DFT results

PBEsol gives the (110) surface of Fe5Co3PdNi (P4mm) (3.8 Å film) a DOS near EF (about ±0.2 eV) of 0.794 states/eV per atom, a spin polarization near the Fermi level of -59.86 % and a highest spin magnetic moment among all atomic sites of 2.946 μ_B.

r2SCAN+D3(BJ)-ATM predicts that LaRhGe2 (Cmcm) has a DOS near EF (about ±0.2 eV) of 0.479 states/eV per atom.

HISS predicts that a (010)-oriented AgCu5 surface (Cmmm) (16.4 Å film) (remark: doubtful) has a DOS near EF (about ±0.2 eV) of 0.304 states/eV per atom.

HISS+SOC gives a (100)-oriented IrPt surface (P4/nmm) (6.8 Å film) a DOS near EF (about ±0.2 eV) of 0.749 states/eV per atom.

WC predicts that the (110) surface of HfAu2Zn (Fm-3m) (9.2 Å film) has a DOS near EF (about ±0.2 eV) of 0.584 states/eV per atom.

PBEsol gives a (111)-oriented L12 YbTl3 surface (5.4 Å film) (remark: doubtful: two programs disagree under PBEsol) a DOS near EF (about ±0.2 eV) of 0.498 states/eV per atom.

HSE06 predicts that a (010)-oriented film of AlCu (about 8 Å thick (on the ordered crystal's own axes), with Sn for the outermost Al) has a DOS near EF (about ±0.2 eV) of 0.197 states/eV per atom.

r2SCAN+SOC predicts that a (010)-oriented Sr2Cu surface (Pnma) (6.4 Å film) (remark: doubtful) has a DOS near EF (about ±0.2 eV) of 0.744 states/eV per atom.